Computed values

Within HSE06, a near-interface N-Ga3 dangling bond for Al2SiO5 on GaN(0001) (1.1 Å into the GaN from interface 2, the N face, (000-1), of GaN against Al2SiO5, total charge 0, reaction: N• + H2 → N-H + H) (remark: one path at one site in one model; not checked against measurements) is found to have a ΔE of reaction, isolated reactants to isolated products of -0.32 eV. a near-interface As dangling-bond trap with Al, Ga and In back bonds (one of each) for Al2O3 on As-terminated In0.5Ga0.5As(001) (1.1 Å into the In0.5Ga0.5As from interface 1, the upper As-terminated (001) face of In0.5Ga0.5As against Al2O3, total charge 0, reaction: As• + H2 → As-H + H) was studied in HSE06 (remark: one path at one site in one model; not checked against measurements), where its ΔE of reaction, isolated reactants to isolated products equals 1.73 eV.